hybrid DFT (HSE06) predicts that sulfur on a lattice site paired with sulfur on a lattice site in diamond (carbon) (charge -1, spin 1/2, about Cs symmetry, nucleus: C with 4 C at 1.54 to 1.56 Å, 3.97 Å from the atom with the most spin) has a carbon-13 contact hyperfine coupling of 21.4 MHz, a ¹³C anisotropic hyperfine parameter b (A∥ = a + 2b) of 1.84 MHz, a N↑ − N↓ in the atom's Voronoi cell of 0.015 electrons, a l = 0 projected spin population in the atom's PAW sphere of 0.003 electrons and a p-orbital spin population in the atom's PAW sphere of 0.009 electrons.